Compound	System	Theory	Remark	Result
a-InGaZnO4 cooled at a rate of 270 × 10¹² K/s	96 O atoms, quenched structure 5, no defects	r2SCAN	not checked against measurements; a learned potential made the glass	mean initial-state ΔE_B(O 1s) of the 14 atoms bonded to 1 In, 1 Ga and 1 Zn (vs. mean of all O) -0.13 eV; mean initial-state ΔE_B(O 1s) of the 6 atoms bonded to 1 In, 1 Ga and 2 Zn (vs. mean of all O) 0.37 eV; mean O 1s core-level binding-energy shift in the initial-state approximation for the 3 sites coordinated by 1 In and 3 Zn, referenced to the mean of all O sites -0.07 eV
a-In–Ga–Zn–O with cation ratio In:Ga:Zn = 3:1:2	12 O atoms (those within 4 Å of the defect) at interstitial H (charge -1; as H on metal; nearest metals Zn at 1.8 Å, In at 1.9 Å, Zn at 2.5 Å, In at 2.7 Å and Ga at 3.3 Å)	r2SCAN	not checked against measurements; a learned potential made the glass; usually not the lowest form at this charge; includes a lasting rearrangement of the glass; without the cell's charged background, about 0.2 eV higher per unit of positive charge	average initial-state O 1s core-level binding energy shift relative to the same atoms in the defect-free structure -0.05 eV